HSE06 on r2SCAN geometries run on melt-quenched amorphous InGaZnO4 (quench rate 270 K/ps), O atom (neighbours Ga at 1.96 Å (which has 5 O), In at 2.08 Å (4 O), Zn at 2.24 Å (5 O), In at 2.26 Å (6 O); 3.51 Å from the defect) at an O vacancy (charge +1; the missing O was bonded to 2 In and 1 Ga; nearest metals In at 2.0 Å, In at 2.1 Å, Ga at 2.3 Å, Ga at 3.5 Å and In at 3.8 Å) (remark: not checked against measurements; a learned potential made the glass; this form is never the stable one in HSE06) finished: isotropic component of the ¹⁷O hyperfine tensor = -51.9 MHz, smallest-magnitude principal value of the ¹⁷O hyperfine tensor = -35.2 MHz, oxygen-17 principal hyperfine parameter A of intermediate magnitude = -35.4 MHz, ¹⁷O hyperfine principal value (largest in magnitude) = -85.0 MHz
RPBE//rev-vdW-DF2 run on elementary step Si3H8* + Cl* → SiH3SiH2SiH2* + HCl* on TiSi(210) with Si termination (b < c < a setting) (remark: an adsorbate has partly split; a lower path, on which other bonds change too, may exist) finished: ΔE‡ from the separately adsorbed reactants = 1.57 eV
transition-state theory on RPBE//r2SCAN+rVV10 run on Si(100)-(2×1), with one H on each dimer atom, etch step (*Si)2(*SiH)Si(OCH3) + H2O(g) → (*Si)2Si(OCH3)(OH) + *SiH2 (H2O breaking the Si-Si dimer bond), 1.18 nm² cell (remark: r2SCAN+rVV10 missed its lab check on barriers) finished: log10 of the forward rate per vacant site (s⁻¹) from the gas at a reactant partial pressure of 1 Torr and 25 °C = -24.4, log10 of the forward rate per vacant site (s⁻¹) from the gas at a reactant partial pressure of 1 Torr and 250 °C = -12.9, log10 of the forward rate per vacant site (s⁻¹) from the gas at a reactant partial pressure of 1 Torr and 600 °C = -6.6
scalar-relativistic r2SCAN run on isolated Sc⁰–Sn⁰ atom pair, best candidate found for the electronic ground state finished: energy of the next electron configuration found above the lowest at 1.4 Å separation = 0.15 eV, energy of the next electron configuration found above the lowest at 1.5 Å separation = 0.36 eV, energy of the next electron configuration found above the lowest at 1.6 Å separation = 0.72 eV, energy of the next electron configuration found above the lowest at 2 Å separation = 0.60 eV, energy of the next electron configuration found above the lowest at 2.2 Å separation = 0.12 eV, energy of the next electron configuration found above the lowest at 2.4 Å separation = 0.16 eV
RPBE on r2SCAN geometries run on ZrN (Fm-3m), Co on Zr's site, rich limits set by the pure elements or spontaneous vacancies, ignoring other compounds (remark: not checked against measurements) finished: dissolution energy of Co from bulk Co (Zr-rich) = 3.30 eV, dissolution energy of Co from bulk Co (N-rich) = 1.33 eV
CCSD(T)//ωB97X-D3(BJ) run on formation of the NH3⁺/HfF4⁻ ion pair in electron collisions with free HfF4(NH3) molecules (remark: not checked against measurements) finished: thermochemical threshold Eth(0 K) = 10.75 eV
PBE0-D3(BJ)//ωB97X-D3(BJ) run on the gas-phase reaction Hf(MeCp)2(CH3)2 + Si(OH)2(OSiH3)2 → Hf(OSi(OH)(OSiH3)2)(MeCp)(CH3)2 + MeCpH, second reactant: a molecular model of a geminal silanol; surface modeled: silica; MeCpH: 1-methylcyclopentadiene (remark: not checked against measurements) finished: heat of reaction ΔH at 298 K = -19.4 kJ/mol
ωB97X-D3(BJ) run on gaseous Se(OEt)2, name: diethoxoselenium finished: zero-point energy EZP = 3.866 eV
RPBE//rev-vdW-DF2 run on the reaction NH3* → NH2* + H* on Co/Si-terminated CoSi(100) finished: forward barrier Ea,fwd, referenced to the adsorbed reactant = 1.32 eV, ETS relative to the gas-phase reactant = 0.54 eV
ωB97M-V/C-PCM//B3LYP-D4 run on aqueous cleavage of the Si-Ge bond of Si(OSiH3)(GeH3)2-GeH3 (a cluster model of SiGe under its native oxide) by F⁻, 3 extra explicit H2O, [etchant] = 1 M, associative pathway (remark: this method missed its lab check) finished: ΔGRC relative to isolated reactants (T = 25 °C) = 46.6 kJ/mol, Gibbs energy of activation Δ‡G for TS1 measured from the isolated reactants (formation of the Si-F bond, 25 °C) = 59.0 kJ/mol, ΔG of the first intermediate (adduct) vs. separated reactants at 25 °C = 25.5 kJ/mol, G(INT2) − G(separated reactants) at 25 °C (bond broken, new group on the center) = 27.4 kJ/mol, G(TS3) − ΣG(isolated reactants) for Si–O bond making with H transfer at 25 °C = 52.6 kJ/mol, Gibbs free energy change from the separated reactants to the product complex at 25 °C = -54.8 kJ/mol
rev-vdW-DF2 run on AlH adsorbed on the Al/Ni termination of NiAl(110) (remark: this method missed its lab check) finished: formation energy relative to Al(s) and H2(g) = -0.43 eV
optB88-vdW//rev-vdW-DF2 run on Ir adlayer on the mixed Al/Ir-terminated IrAl(110) surface, periodic surface cell of 1.02 square nanometres (remark: not checked against measurements; lies above a mixture of thinner and denser layers in rev-vdW-DF2) finished: average formation energy per adsorbate at a coverage of 3.9 nm⁻², relative to bulk Ir = 1.12 eV, average formation energy per adsorbate at a coverage of 5.9 nm⁻², relative to bulk Ir = 1.06 eV, average formation energy per adsorbate at a coverage of 7.8 nm⁻², relative to bulk Ir = 0.79 eV, average formation energy per adsorbate at a coverage of 9.8 nm⁻², relative to bulk Ir = 0.69 eV, average formation energy per adsorbate at a coverage of 11.7 nm⁻², relative to bulk Ir = 0.55 eV, average formation energy per adsorbate at a coverage of 13.7 nm⁻², relative to bulk Ir = 0.44 eV